DFT results

At the BEEF-vdW level, a neutral Al vacancy (V(Al)) in orthorhombic AlGaIn2N4 (Amm2) (32-atom supercell) (remark: doubtful: the cell, or its vacuum, may be too small for this result) shows a net spin moment of the cell of 1 μB and a largest spin moment on one atom of 0.273 μB.

At the r2SCAN+SOC level, the (010) facet of monoclinic InAg2Au6 (C2/m) (8.3 Å thick layer) (remark: doubtful: it includes the strain energy of another functional's geometry) shows a surface energy of 1.0 J/m².

At the r2SCAN level, the (010) facet of orthorhombic Co2FeB (Pnma) (6.5 Å thick layer) shows a surface energy of 2.9 J/m².

According to PET-MAD-S 1.6 (machine-learned potential), In-site Na (Na(In)) in φ-In2Ag (sublattice concentration 1/16) has a substitution energy of -0.5 eV.

At the r2SCAN+SOC level, Al-site Ga (Ga(Al)) in orthorhombic AlAu (Cmcm) (sublattice concentration 1/12) shows a substitution energy of 0.5 eV.

At the r2SCAN level, Ga-site Zn (Zn(Ga)) (14-fold site) in tetragonal Ga3NiRh2 (P4/mmm) (sublattice concentration 1/12) shows a density of states within about 0.4 eV of the Fermi level of 0.399 states/eV per atom.

At the HSE06 level, C-site N (N(C)) (site 1 of 2) in trigonal Mo2C (molybdenum hemicarbide) (P-31m) (sublattice concentration 1/9) shows a density of states within about 0.4 eV of the Fermi level of 0.519 states/eV per atom.

At the r2SCAN+D3(BJ) level, a neutral Ir vacancy in Cs2IrF6 (Fm-3m) (36-atom cell) shows a density of states within about 0.4 eV of the Fermi level of 0.694 states/eV per atom, a spin polarisation near the Fermi level of -81.74 %, a net spin moment of the cell of 7 μB and a largest spin moment on one atom of 1.017 μB.

At the PBEsol+SOC level, Ge-site Nb (Nb(Ge)) in orthorhombic germanium(II) selenide (x_Nb = 12.5%) (remark: doubtful) shows a net spin moment of the cell of 0.433 μB, a largest spin moment on one atom of 0.247 μB and a largest orbital moment on one atom, in size of 0.007 μB.

According to PBEsol, the (110) facet of tetragonal AlRh8 (I4/mmm) (17.0 Å thick layer) has a work function of 5.1 eV.

According to r2SCAN, Ti3Pt2NiSi3 (P3m1) has a calculated band gap of 1.0 eV.

According to HISS+SOC, the (11-20) facet of hexagonal PdBaP (P6_3/mmc) (10.4 Å thick layer) has a work function of 3.2 eV.